Simulation summary

With r2SCAN+rVV10, we obtain for the etch step *Al + *NH + HF(g) + H2O(g) → *Al-F + *NH-H + H2O(g) (HF splitting its H-F bond over Al and NH, with H2O as the proton's relay) on F/H-terminated AlN(10-10) (one F per surface Al, one H per surface N) (cell area 0.93 nm²) (remark: the product has a lower form) a newly formed Al–F bond distance in the product state of 1.72 Å and a newly formed N–H bond distance in the product state of 1.04 Å.